Simulation summary

r2SCAN+D3(BJ) gives AuAlNI [R3m] a cell volume per atom of 20.5 Å3/atom.